Computed values

amorphous form of Ga$_2$O$_3$, Ga atom (bonded to 6 O; 3.92 Å from the defect) at interstitial H (charge -1; as a hydroxyl; nearest metals Ga at 2.4 Å, Ga at 2.5 Å, Ga at 2.6 Å, Ga at 2.6 Å and Ga at 2.9 Å) by DFT (r2SCAN) (remark: not checked against measurements; a learned potential made the glass; metals trap two of the electrons; includes a lasting rearrangement of the glass; without the cell's charged background, about 0.2 eV higher per unit of positive charge; with the core hole its sign may differ) → initial-state contribution to the Ga 1s binding energy shift from the average over Ga atoms in the defect-free film -0.14 eV, initial-state Ga 1s core-level binding energy shift relative to the same atom in the defect-free structure -0.24 eV
amorphous In-Ga oxide (In:Ga = 1:1), Ga atom (neighbours O at 1.82, 1.87, 1.93 and 2.33 Å; H at 1.55 Å; nearest metal Ga at 3.01 Å; 1.55 Å from the defect) at interstitial H (charge -1; as H on metal; nearest metals Ga at 1.5 Å, Ga at 1.7 Å, Ga at 2.9 Å, In at 3.0 Å and In at 3.3 Å) by DFT (r2SCAN) (remark: not checked against measurements; a learned potential made the glass; usually not the lowest form at this charge; without the cell's charged background, about 0.2 eV higher per unit of positive charge; with the core hole its sign may differ) → initial-state contribution to the Ga 1s binding energy shift from the average over Ga atoms in the defect-free film -0.39 eV, initial-state Ga 1s core-level binding energy shift relative to the same atom in the defect-free structure -0.08 eV
amorphous multicomponent oxide with In, Ga and Zn cations in a mole ratio of 3:2:1, Ga atom (bonded to 4 O; 3.48 Å from the defect) at an O vacancy (charge +2; the missing O was bonded to 1 In, 2 Ga and 1 Zn; nearest metals Zn at 2.4 Å, Ga at 2.5 Å, In at 2.8 Å, Ga at 2.9 Å and Ga at 3.5 Å) by DFT (r2SCAN) (remark: not checked against measurements; a learned potential made the glass; without the cell's charged background, about 0.2 eV higher per unit of positive charge; with the core hole its sign may differ) → initial-state contribution to the Ga 1s binding energy shift from the average over Ga atoms in the defect-free film 0.26 eV, initial-state Ga 1s core-level binding energy shift relative to the same atom in the defect-free structure 0.13 eV
amorphous InGaO_x (In/Ga = 1/5), Ga atom (bonded to 5 O; 3.80 Å from the defect) at interstitial H (charge -1; as a hydroxyl; nearest metals Ga at 2.6 Å, In at 2.7 Å, Ga at 2.8 Å, Ga at 2.9 Å and Ga at 3.2 Å) by DFT (r2SCAN) (remark: not checked against measurements; a learned potential made the glass; metals trap two of the electrons, and in HSE06 such forms are almost never as stable as charge +1; includes a lasting rearrangement of the glass; without the cell's charged background, about 0.2 eV higher per unit of positive charge; with the core hole its sign may differ) → initial-state contribution to the Ga 1s binding energy shift from the average over Ga atoms in the defect-free film -0.28 eV, initial-state Ga 1s core-level binding energy shift relative to the same atom in the defect-free structure 0.21 eV
amorphous GaZnO_x (Ga/Zn = 5/1), Ga atom (bonded to 5 O; 3.51 Å from the defect) at an O vacancy holding one H (charge +1; as H on metal; the missing O was bonded to 3 Ga; nearest metals Ga at 1.9 Å, Ga at 2.0 Å, Ga at 2.3 Å, Ga at 3.4 Å and Ga at 3.4 Å) by DFT (r2SCAN) (remark: not checked against measurements; a learned potential made the glass; without the cell's charged background, about 0.2 eV higher per unit of positive charge; with the core hole its sign may differ) → initial-state contribution to the Ga 1s binding energy shift from the average over Ga atoms in the defect-free film 0.15 eV, initial-state Ga 1s core-level binding energy shift relative to the same atom in the defect-free structure 0.09 eV
amorphous InGaO_x (In/Ga = 3/1), Ga atom (bonded to 4 O; 2.89 Å from the defect) at an O vacancy (charge 0; the missing O was bonded to 4 In; nearest metals In at 1.7 Å, In at 2.3 Å, In at 2.6 Å, In at 2.7 Å and Ga at 2.9 Å) by DFT (r2SCAN) (remark: not checked against measurements; a learned potential made the glass; it may ionize in a larger cell; with the core hole its sign may differ) → initial-state contribution to the Ga 1s binding energy shift from the average over Ga atoms in the defect-free film 0.15 eV, initial-state Ga 1s core-level binding energy shift relative to the same atom in the defect-free structure -0.01 eV
amorphous multicomponent oxide with In, Ga and Zn cations in a mole ratio of 1:4:1, Ga atom (bonded to 4 O; 3.31 Å from the defect) at an O vacancy (charge +2; the missing O was bonded to 3 Ga; nearest metals Ga at 1.6 Å, Ga at 2.3 Å, Ga at 3.0 Å, Ga at 3.2 Å and Ga at 3.3 Å) by DFT (r2SCAN) (remark: not checked against measurements; a learned potential made the glass; includes a lasting rearrangement of the glass; without the cell's charged background, about 0.2 eV higher per unit of positive charge; with the core hole its sign may differ) → initial-state contribution to the Ga 1s binding energy shift from the average over Ga atoms in the defect-free film 0.25 eV, initial-state Ga 1s core-level binding energy shift relative to the same atom in the defect-free structure 0.01 eV
amorphous GaZnO_x (Ga/Zn = 2/1), Ga atom (bonded to 4 O; 2.35 Å from the defect) at an O vacancy holding two H (charge +2; as one H on metal and a hydroxyl; the missing O was bonded to 2 Ga and 1 Zn; nearest metals Ga at 1.7 Å, Zn at 2.0 Å, Ga at 2.5 Å, Zn at 2.9 Å and Ga at 3.1 Å) by DFT (r2SCAN) (remark: not checked against measurements; a learned potential made the glass; includes a lasting rearrangement of the glass; without the cell's charged background, about 0.2 eV higher per unit of positive charge; with the core hole its sign may differ) → initial-state contribution to the Ga 1s binding energy shift from the average over Ga atoms in the defect-free film 0.07 eV, initial-state Ga 1s core-level binding energy shift relative to the same atom in the defect-free structure 0.42 eV
amorphous multicomponent oxide with In, Ga and Zn cations in a mole ratio of 1:3:6, Ga atom (bonded to 4 O; to 5 O without the defect; 3.38 Å from the defect) at an O vacancy (charge +2; the missing O was bonded to 1 Ga and 2 Zn; nearest metals Zn at 2.3 Å, Zn at 2.4 Å, Zn at 2.9 Å, Ga at 3.0 Å and Ga at 3.1 Å) by DFT (r2SCAN) (remark: not checked against measurements; a learned potential made the glass; includes a lasting rearrangement of the glass; without the cell's charged background, about 0.2 eV higher per unit of positive charge; with the core hole its sign may differ) → initial-state contribution to the Ga 1s binding energy shift from the average over Ga atoms in the defect-free film 0.38 eV, initial-state Ga 1s core-level binding energy shift relative to the same atom in the defect-free structure 0.31 eV
amorphous In-Ga oxide (In:Ga = 1:2), Ga atom (with a share of the trapped electrons; neighbours O at 1.89, 1.91 and 2.04 Å; nearest metal In at 2.59 Å; 2.1 Å from the defect) at an O vacancy (charge 0; the missing O was bonded to 3 In and 1 Ga; nearest metals In at 1.7 Å, Ga at 2.1 Å, In at 2.3 Å, In at 2.4 Å and Ga at 3.0 Å) by DFT (r2SCAN) (remark: not checked against measurements; a learned potential made the glass; with the core hole its sign may differ) → initial-state contribution to the Ga 1s binding energy shift from the average over Ga atoms in the defect-free film 0.30 eV, initial-state Ga 1s core-level binding energy shift relative to the same atom in the defect-free structure -0.04 eV
amorphous Ga-Zn oxide (Ga:Zn = 1:1), Ga atom (bonded to 4 O; 2.57 Å from the defect) at interstitial H (charge -1; as a hydroxyl; nearest metals Ga at 2.4 Å, Ga at 2.6 Å, Zn at 2.7 Å, Ga at 2.8 Å and Ga at 2.8 Å) by DFT (r2SCAN) (remark: not checked against measurements; a learned potential made the glass; metals trap two of the electrons; without the cell's charged background, about 0.2 eV higher per unit of positive charge; with the core hole its sign may differ) → initial-state contribution to the Ga 1s binding energy shift from the average over Ga atoms in the defect-free film -0.22 eV, initial-state Ga 1s core-level binding energy shift relative to the same atom in the defect-free structure 0.08 eV
amorphous multicomponent oxide with In, Ga and Zn cations in a mole ratio of 2:3:1, Ga atom (bonded to 5 O and 1 H; to 5 O without the defect; 1.80 Å from the defect) at an O vacancy with one H 4.2 Å away (charge -1; as H on metal; the missing O was bonded to 2 In and 2 Ga; the metals nearest to the vacant site are In at 1.6 Å, Zn at 1.8 Å, Ga at 1.9 Å, Ga at 3.1 Å and Ga at 3.6 Å) by DFT (r2SCAN) (remark: not checked against measurements; a learned potential made the glass; it may ionize in a larger cell; metals trap two of the electrons, and in HSE06 such forms are almost never as stable as charge +1; without the cell's charged background, about 0.2 eV higher per unit of positive charge; with the core hole its sign may differ) → initial-state contribution to the Ga 1s binding energy shift from the average over Ga atoms in the defect-free film -0.24 eV, initial-state Ga 1s core-level binding energy shift relative to the same atom in the defect-free structure -0.14 eV
amorphous multicomponent oxide with In, Ga and Zn cations in a mole ratio of 1:3:2, Ga atom (bonded to 4 O; 2.64 Å from the defect) at interstitial H (charge -1; as a hydroxyl; nearest metals Zn at 2.4 Å, Zn at 2.4 Å, Zn at 2.4 Å, Ga at 2.6 Å and In at 2.7 Å) by DFT (r2SCAN) (remark: not checked against measurements; a learned potential made the glass; metals trap two of the electrons, and in HSE06 such forms are almost never as stable as charge +1; includes a lasting rearrangement of the glass; without the cell's charged background, about 0.2 eV higher per unit of positive charge; with the core hole its sign may differ) → initial-state contribution to the Ga 1s binding energy shift from the average over Ga atoms in the defect-free film -0.18 eV, initial-state Ga 1s core-level binding energy shift relative to the same atom in the defect-free structure 0.06 eV
amorphous InGaO_x (In/Ga = 2/1), Ga atom (neighbours O at 1.80, 1.88 and 1.90 Å; H at 1.73 Å; nearest metal In at 3.21 Å; 1.73 Å from the defect) at an O vacancy holding one H (charge +1; as H on metal; the missing O was bonded to 2 In and 1 Ga; nearest metals Ga at 1.9 Å, In at 2.1 Å, In at 2.2 Å, In at 3.4 Å and In at 3.6 Å) by DFT (r2SCAN) (remark: not checked against measurements; a learned potential made the glass; without the cell's charged background, about 0.2 eV higher per unit of positive charge; with the core hole its sign may differ) → initial-state contribution to the Ga 1s binding energy shift from the average over Ga atoms in the defect-free film 0.69 eV, initial-state Ga 1s core-level binding energy shift relative to the same atom in the defect-free structure 0.67 eV
amorphous multicomponent oxide with In, Ga and Zn cations in a mole ratio of 1:2:1, Ga atom (bonded to 4 O; 3.08 Å from the defect) at an O vacancy holding one H (charge -1; as H on metal; the missing O was bonded to 1 In and 2 Ga; nearest metals Ga at 1.9 Å, Ga at 1.9 Å, Zn at 3.0 Å, Ga at 3.1 Å and Ga at 3.2 Å) by DFT (r2SCAN) (remark: not checked against measurements; a learned potential made the glass; it may ionize in a larger cell; metals trap two of the electrons, and in HSE06 such forms are almost never as stable as charge +1; includes a lasting rearrangement of the glass; without the cell's charged background, about 0.2 eV higher per unit of positive charge; with the core hole its sign may differ) → initial-state contribution to the Ga 1s binding energy shift from the average over Ga atoms in the defect-free film 0.15 eV, initial-state Ga 1s core-level binding energy shift relative to the same atom in the defect-free structure 0.02 eV
amorphous GaZnO_x (Ga/Zn = 1/5), Ga atom (bonded to 4 O; 3.84 Å from the defect) at interstitial H (charge +1; as a hydroxyl; nearest metals Zn at 2.5 Å, Zn at 2.6 Å, Zn at 2.6 Å, Zn at 2.7 Å and Zn at 2.7 Å) by DFT (r2SCAN) (remark: not checked against measurements; a learned potential made the glass; includes a lasting rearrangement of the glass; without the cell's charged background, about 0.2 eV higher per unit of positive charge; with the core hole its sign may differ) → initial-state contribution to the Ga 1s binding energy shift from the average over Ga atoms in the defect-free film -0.21 eV, initial-state Ga 1s core-level binding energy shift relative to the same atom in the defect-free structure 0.02 eV